Simulation summary

Formula & Symmetry & Case & Theory & Remark & Result \\
\hline
ZnInGaO4 & R3m & Al on In's site, ordered model, neutral, 1e20 defects/cm³ & HSE06 (partly with r2SCAN force constants) + T-matrix and Boltzmann transport & the same calculation in r2SCAN missed its lab check; the real, disordered material conducts heat much less well & average phonon-defect scattering rate at 0.5 THz 0.012 ns⁻¹; average phonon-defect scattering rate at 1 THz 0.18 ns⁻¹; average phonon-defect scattering rate at 1.5 THz 0.90 ns⁻¹; average phonon-defect scattering rate at 2 THz 2.1 ns⁻¹; average phonon-defect scattering rate at 3 THz 22 ns⁻¹; average phonon-defect scattering rate at 4 THz 33 ns⁻¹ \\
cubic GaAs & - & Mo-on-Ga substitution, defects of charge -1 at 1 × 10²⁰ cm⁻³, no scattering by free electrons or holes & r2SCAN + T-matrix and Boltzmann transport & this method missed its lab check on dopants that give free carriers; the defect's scattering is probably a little low; the change in the bonds probably reaches beyond the atoms calculated & average phonon-defect scattering rate at 0.5 THz 0.012 ns⁻¹; average phonon-defect scattering rate at 1 THz 0.17 ns⁻¹; average phonon-defect scattering rate at 1.5 THz 1.1 ns⁻¹; average phonon-defect scattering rate at 2 THz 12 ns⁻¹; average phonon-defect scattering rate at 3 THz 17 ns⁻¹; average phonon-defect scattering rate at 4 THz 4.4 ns⁻¹ \\
zinc-blende BP & - & interstitial H atom, defects of charge -1 at 1 × 10²⁰ cm⁻³, no scattering by free electrons or holes & HSE06 (partly with r2SCAN force constants) + T-matrix and Boltzmann transport & the same calculation in r2SCAN missed its lab check on dopants that give free carriers; from a small supercell, whose images affect the defect strongly & average phonon-defect scattering rate at 1.5 THz 0.0095 ns⁻¹; average phonon-defect scattering rate at 2 THz 0.031 ns⁻¹; average phonon-defect scattering rate at 3 THz 0.19 ns⁻¹; average phonon-defect scattering rate at 4 THz 0.94 ns⁻¹; average phonon-defect scattering rate at 6 THz 71 ns⁻¹; average phonon-defect scattering rate at 8 THz 93 ns⁻¹ \\
4H-SiC & P63mc & P on C's site, 4H polytype, quasi-cubic (k) C site, charge +1, no free-carrier scattering, 1e20 defects/cm³ & HSE06 (partly with r2SCAN force constants) + T-matrix and Boltzmann transport & the same calculation in r2SCAN missed its lab check on dopants that give free carriers; the defect's scattering is probably a little low & average phonon-defect scattering rate at 2 THz 0.060 ns⁻¹; average phonon-defect scattering rate at 3 THz 0.35 ns⁻¹; average phonon-defect scattering rate at 4 THz 1.4 ns⁻¹; average phonon-defect scattering rate at 6 THz 25 ns⁻¹; average phonon-defect scattering rate at 8 THz 140 ns⁻¹; average phonon-defect scattering rate at 12 THz 70 ns⁻¹ \\